Simulation summary

BaCuSb (P63/mmc), (11-20) surface, 4.5 Å film by HSE06 -> VBM depth below vacuum 3.68 eV
NbCo3Al2 (P4/mmm), Ge substituting for Al, 1 in 8 by HSE12s -> near-Fermi-level density of states (DOS, window half-width ≈ 0.4 eV) 0.286 states/eV per atom
HfTi4C5 (I4/mmm) by PBEsol -> near-Fermi-level density of states (DOS, window half-width ≈ 0.2 eV) 0.148 states/eV per atom, VRH shear modulus G 185.6 GPa, Young's modulus E in the Hill approximation 449.3 GPa, elastic modulus C11 502.0 GPa, elastic modulus C12 155.8 GPa, elastic modulus C13 115.3 GPa
CdZn2SSe2 (No. 119) by PET-MAD-S 1.6+D3(BJ) (machine-learned potential) -> bulk modulus B0 63 GPa
AgSeO3 (No. 11) by optB86b-vdW -> near-Fermi-level density of states (DOS, window half-width ≈ 0.2 eV) 0.708 states/eV per atom
MoReS2Te2 (P3m1) by v2-sregTM -> near-Fermi-level density of states (DOS, window half-width ≈ 0.4 eV) 0.493 states/eV per atom
La2Pd2Pt2AgGa3 (I212121) by PET-OMat-S (machine-learned potential) -> transverse acoustic velocity vT in polycrystalline form 1.329 km/s, θD from elastic constants 164.8 K
Nb2CuCS2 (No. 156) by HSE06 -> computed VBM–CBM gap 0.00 eV